An O atom (bonded to 2 Ga and 1 Zn at 1.83 to 1.95 Å) (the lower in coupling of 2 such) in amorphous Ga-Zn oxide (Ga:Zn = 2:1) (defect-free, quenched sample 5) was studied in r2SCAN with semicore states (remark: such values missed their lab check; a learned potential made the glass), where its quadrupole coupling C_Q of ¹⁷O equals -4.37 MHz.